Computed values

compound  system  functional  remark  smallest pseudocubic lattice constant [angstrom]  median of the three pseudocubic lattice parameters [angstrom]  longest pseudocubic lattice constant [angstrom]
terbium-doped tetragonal ZrO$_2$ (space group P42/nmc) with Tb on 6.25% of its cation sites and compensating vacancies on 1.56% of its O sites  fully relaxed, single Zr$_{30}$Tb$_2$O$_{63}$ SQS  GGA-PBEsol  not checked against measurements  5.087  5.095  5.162
Ba-Ta co-doped m-Hf$_{0.5}$Zr$_{0.5}$O$_2$ (P21/c), 6.25 cat% Ba and 12.5 cat% Ta  fully relaxed, single Hf$_{13}$Zr$_{13}$Ta$_4$Ba$_2$O$_{64}$ SQS  LDA  not checked against measurements  5.113  5.176  5.247
monoclinic (P21/c) ZrO2 with Pb on 6.25% of the cation sites and compensating vacancies on 3.12% of the O sites  stress-free, one quasi-random Zr30Pb2O62 cell  r²SCAN  not checked against measurements  5.158  5.222  5.363
scandium-doped tetragonal HfO$_2$ (space group P42/nmc) with Sc on 12.5% of its cation sites and compensating vacancies on 3.12% of its O sites  epitaxial constraint: polar phase (111), biaxial strain +2%, orientation of lowest energy for this phase, 1 SQS, Hf$_{28}$Sc$_4$O$_{62}$  r²SCAN  not checked against measurements; the tetragonal cell is distorted, and is tetragonal only on average  5.072  5.109  5.192